Calculated properties

According to WC, the (101) surface of Cu2SiSe4 [I-42m] (4.7 Å film) (remark: doubtful: it includes the strain energy of another functional's geometry) has a surface energy of 0.37 J/m2.